Formula, Case, Theory, Remark, Adsorption energy (negative if bound) [eV]
"SiMe3(NMe2) adsorbed on TiN(111), with a full layer of F in the places of the next N", "coverage 1.08 per nm², intact", rev-vdW-DF2, not checked against measurements; an idealized termination, -0.43